First-principles data

Calculations on BaSbO3 [C2/m] with r2SCAN+rVV10 (remark: doubtful) yield a me* of 0.27 mₑ.

Calculations on ordered KLi2Sb0.5As0.5 [No. 25] with PBEsol yield a me* of 0.23 mₑ.

Calculations on Ba2CdBi2 [No. 36] with r2SCAN yield a me* of 0.07 mₑ.

Calculations on Al4ZrSiO10 [No. 38] with r2SCAN (remark: doubtful) yield a me* of 2.69 mₑ.